First-principles data

rutile TiO₂ with 1 Mg_Ti and 1 V_O per 8-f.u. cell, (101) layer lattice-matched by strain to SnO₂, lowest in energy of the arrangements tried, space group P1, parent rutile cell axes, single domain under constant strain at 0 K by r2SCAN+rVV10 with PBEsol's Born charges and ε∞ (remark: this method missed its lab check; for one orientation of the dopants; the cell is polar, so this may be a frozen ferroelectric's response; undoped rutile TiO2 comes out much too soft) -> out-of-plane dielectric constant between fields of ±1 MV/cm 87.0, P_ind normal to the film (E = 1 MV/cm, stiffer sense) 6.55 μC cm⁻², energy stored per unit volume at a through-thickness field of 1 MV/cm of the stiffer polarity 3.10 J/cm³
perovskite SrTiO3 with 1 Hf for Ti in 4 formula units, (111) film at +2% biaxial strain, space group P1, pseudocubic axes a ≤ b ≤ c, single domain at 0 K and fixed strain by DFT-PBEsol (remark: the same calculation in r2SCAN+rVV10 missed its lab check; for one orientation of the dopants; the cell is polar, so this may be a frozen ferroelectric's response; omits the quantum motion that keeps real SrTiO3 non-polar) -> out-of-plane dielectric constant between fields of ±1 MV/cm 77.4, P_ind normal to the film (E = 1 MV/cm, stiffer sense) 6.41 μC cm⁻², energy stored per unit volume at a through-thickness field of 1 MV/cm of the stiffer polarity 3.19 J/cm³
perovskite-type SrTiO₃ in which cadmium replaces 1 of the strontium atoms in 8 formula units, stress-free, space group C2, pseudocubic axes a ≤ b ≤ c, single domain at 0 K and fixed strain by DFT-PBEsol (remark: the same calculation in r2SCAN+rVV10 missed its lab check; functionals disagree on whether it's polar; the cell is polar, so this may be a frozen ferroelectric's response; omits the quantum motion that keeps real SrTiO3 non-polar) -> large-signal permittivity along a over ±1 MV/cm 211, induced polarization along the a axis at E = 1 MV/cm 18.59 μC cm⁻², energy storage density at 1 MV/cm along the a axis 6.10 J/cm³
TiO₂ in its anatase form, epitaxial (112) film at -0.5% misfit strain, C2/c symmetry, undistorted anatase axes with a ≤ b, single-domain state at 0 K, strain held fixed by DFT-PBEsol (remark: the same calculation in r2SCAN+rVV10 missed its lab check) -> out-of-plane dielectric constant between fields of ±1 MV/cm 55.8, through-thickness polarization induced by a 1 MV/cm field 4.85 μC cm⁻², stored energy density U (E = 1 MV/cm, out of plane) 2.42 J/cm³
perovskite CaHfO3, (001) film at -3% biaxial strain, space group P21/m, pseudocubic axes a ≤ b, single domain at 0 K and fixed strain by DFT-PBEsol (remark: not checked against measurements) -> out-of-plane dielectric constant between fields of ±1 MV/cm 34.9, through-thickness polarization induced by a 1 MV/cm field 3.00 μC cm⁻², stored energy density U (E = 1 MV/cm, out of plane) 1.50 J/cm³
a (001) superlattice of rutile TiO2 and SnO2, 1 and 1 cation planes in turn, stress-free, space group Cmm2, the ideal rutile cell's axes a ≤ b, single domain at 0 K and fixed strain by DFT (LDA) (remark: the same calculation in r2SCAN+rVV10 missed its lab check; seems to include a switch that may be irreversible; the cell is polar, so this may be a frozen ferroelectric's response; undoped rutile TiO2 comes out much too soft) -> relative permittivity perpendicular to the layers, evaluated between ±1 MV/cm 251, polarization induced by 1 MV/cm (normal to the layers, in the stiffer sense) 5.46 μC/cm², energy density stored at 1 MV/cm (normal to the layers, in the stiffer sense) 2.47 J/cm³, polarization induced by 1 MV/cm (normal to the layers, in the softer sense) 38.77 μC/cm², energy density stored at 1 MV/cm (normal to the layers, in the softer sense) 2.54 J/cm³
perovskite SrTiO3 with 7 Zr for Ti in 8 formula units, one quasi-random cell, stress-free, space group P-1, pseudocubic axes a ≤ b ≤ c, single domain at 0 K and fixed strain by r2SCAN+rVV10 with PBEsol's Born charges and ε∞ (remark: not checked against measurements; omits the quantum motion that keeps real SrTiO3 non-polar) -> large-signal εr (E ∥ b, ±1 MV/cm) 60.1, electric-field-induced polarisation in the b direction under 1 MV/cm 5.24 μC cm⁻², charged energy density for a b-axis field of 1 MV/cm 2.45 J/cm³
rutile TiO2 with 1 Ca for Ti and 2 Ta for Ti in 8 formula units, lowest arrangement found, stress-free, space group Cm, the ideal rutile cell's axes a ≤ b, single domain at 0 K and fixed strain by DFT-PBEsol (remark: the same calculation in r2SCAN+rVV10 missed its lab check; the cell is polar, so this may be a frozen ferroelectric's response; undoped rutile TiO2 comes out much too soft) -> large-signal εr (E ∥ b, ±1 MV/cm) 105, induced polarisation along the b axis at 1 MV/cm, in the stiffer sense 9.03 μC cm⁻², energy-storage density W at E = 1 MV/cm (E ∥ b, stiffer polarity) 4.36 J/cm³, induced polarisation along the b axis at 1 MV/cm (softer polarity) 9.34 μC cm⁻², energy-storage density W at E = 1 MV/cm (E ∥ b, softer polarity) 4.49 J/cm³